DFT results

compound & symmetry & method & elastic shear modulus [GPa] & Young's modulus [GPa] \\
\hline
dicobalt trioxide & Pbcn, #60 & DFT (r2SCAN) & 179 & 444 \\
Ir$_3$NdB$_2$ & P6/mmm, #191 & DFT (r2SCAN) & 104 & 273 \\
Ti$_2$ScN$_3$ & Immm, #71 & DFT (r2SCAN) & 190 & 461 \\
CuNb$_2$Si$_2$ & Immm, #71 & r2SCAN+rVV10 & 114 & 288 \\
Rb2CdGeTe4 & I-42m & DFT (r2SCAN) & 10 & 24 \\
W$_2$GdRbO$_8$ & C2/c, #15 & r2SCAN+U & 46 & 121 \\
AlCoFe$_2$ & Immm, #71 & DFT (r2SCAN) & 94 & 235 \\
In$_2$CuBa$_8$ & C2/m, #12 & r2SCAN+rVV10 & 9 & 23 \\
brannerite-type zinc metavanadate & - & r2SCAN+U & 38 & 95 \\
ZnSnSbP & Cc & DFT (r2SCAN) & 34 & 86 \\
Ag$_2$BaKTe$_4$ & I4mm, #107 & r2SCAN+rVV10 & 16 & 42 \\
AuBr$_2$ & C2/m, #12 & r2SCAN+rVV10 & 6 & 16 \\
PtNa$_2$Te$_2$ & Cmc2$_1$, #36 & r2SCAN+rVV10 & 10 & 28 \\
Nb$_2$ScO$_6$ & P4$_2$/mnm, #136 & DFT (r2SCAN) & 90 & 237 \\
In4GeSe4 & Pa-3 & DFT (r2SCAN) & 17 & 43 \\
SnPtMgLi & F$\bar{4}$3m, #216 & r2SCAN+rVV10 & 48 & 124 \\
NiFe$_3$P$_4$ & Pm, #6 & DFT (r2SCAN) & 124 & 297 \\
La$_2$N$_2$S & C2/m, #12 & DFT (r2SCAN) & 57 & 142 \\
cherepanovite (rhodium monoarsenide) & - & DFT (r2SCAN) & 69 & 182 \\
IrFeEr & Imma, #74 & DFT (r2SCAN) & 67 & 177 \\
rhombohedral BiFeO3 & R3c & r2SCAN+U & 45 & 118 \\
Hg$_5$Se$_4$S & R3m, #160 & DFT (r2SCAN) & 14 & 38 \\
Ag$_2$Pd$_6$P & Fm$\bar{3}$m, #225 & DFT (r2SCAN) & 27 & 78 \\
MoSc & P4/nmm, #129 & DFT (r2SCAN) & 55 & 139 \\
VB$_3$ & C2/m, #12 & DFT (r2SCAN) & 252 & 580 \\
Fe$_4$P$_3$O$_{12}$ & Cc, #9 & r2SCAN+U & 45 & 121 \\
Pt$_2$Te$_3$ & R$\bar{3}$m, #166 & r2SCAN+rVV10 & 37 & 93 \\
Ga$_5$CoSc & P4/mmm, #123 & DFT (r2SCAN) & 60 & 151 \\
GaTe & R3m & r2SCAN+D4 & 16 & 40 \\
Zr$_2$La$_2$O$_5$Se$_2$ & I4/mmm, #139 & DFT (r2SCAN) & 51 & 132 \\
Bi$_2$Y$_3$Te & I4/mmm, #139 & DFT (r2SCAN) & 37 & 91 \\
NiTaO4 & I41md & DFT (r2SCAN) & 95 & 246 \\